First-principles data

1. Al5 Cu1 Rh6 (space group Cmmm), (010) slab, 6.3 Å thick: SOGGA (remark: doubtful: it includes the strain energy of another functional's geometry) surface formation energy 2.48 J/m2